DFT results

Crystal  Space group  System  Functional  Remark  Result
lanthanum rhodium germanide (LaRhGe<sub>3</sub>)  I4mm  -  r2SCAN  -  energy of formation -0.80 eV per atom
potassium silver phosphide (K<sub>2</sub>AgP)  Cmcm  -  r2SCAN+rVV10  -  net moment 0.00 μB per atom
CsI<sub>2</sub>Br  Pnma  -  r2SCAN+rVV10  -  density 4.55 g/cm³; energy above competing phases -16 meV/atom; cohesive energy 2.35 eV/atom
C in Al7Ga29N36  -  -  HSE06 with charge correction, and PBE+U band edges corrected to HSE06  -  level above the valence edge 1.089 eV; luminescence energy 2.15 eV
Pa<sub>2</sub>Mo intermetallic  I4/mcm  -  r2SCAN+rVV10  -  density 14.25 g/cm³; energy above competing phases 149 meV/atom; cohesive energy 6.43 eV/atom; states at Fermi level 1.60 per eV per atom
ZrCuSiP  P4/nmm  (112) surface  r2SCAN  on (112), with the saddle 0.31 eV below the gas  barrier to splitting gaseous NH3 in r2SCAN 0.00 eV
L12 LaPd<sub>3</sub>  Pm-3m  B in an interstitial position  r2SCAN  -  binding energy of one added B atom 0.85 eV; volume that one added B atom takes up 7.5 Å³; change of the cell's net moment with one B atom added 0.00 μB
KPt<sub>2</sub>Ga intermetallic  P-3m1  -  r2SCAN  -  volume 26.8 Å³ per atom